[DFT-r2SCAN] As2Mg4SbTl (space group #123): cell volume per atom = 27 A^3/atom
[DFT-PBE] Al4LaPtSi2 (space group #123): cell volume per atom = 19 A^3/atom
[r2SCAN+U] Li3Fe3MoO8 (space group R-3m): cell volume per atom = 10 A^3/atom
[DFT-r2SCAN] O8Tc3 (space group #65): cell volume per atom = 13 A^3/atom
[DFT-r2SCAN] BaCu2Se4Zr (space group #13): cell volume per atom = 28 A^3/atom
[DFT-r2SCAN] AuCs3Sn2 (space group #146): cell volume per atom = 49 A^3/atom
[DFT-PBE] LiMnF4 (space group P21/c): cell volume per atom = 12 A^3/atom
[DFT-r2SCAN] C2LaLiN4 (space group #11): cell volume per atom = 13 A^3/atom
[r2SCAN+U] CoFe4MnO8 (space group #12): cell volume per atom = 11 A^3/atom
[DFT-r2SCAN] Co(OH)F (space group Pnma): cell volume per atom = 9 A^3/atom
[r2SCAN+rVV10] Ag2NiBr6 (space group R-3), no spin: cell volume per atom = 25 A^3/atom
[DFT-r2SCAN] CdSbO2F (space group P4/nmm): cell volume per atom = 15 A^3/atom
[DFT-r2SCAN] Ba4CaSn3 (space group #140): cell volume per atom = 42 A^3/atom
[DFT-r2SCAN] B6Ge2Ni21 (space group #225): cell volume per atom = 10 A^3/atom
[DFT-r2SCAN] Br2F11Fr5Zr2 (space group #139): cell volume per atom = 28 A^3/atom
[DFT-r2SCAN] BiLuTi (space group #139): cell volume per atom = 24 A^3/atom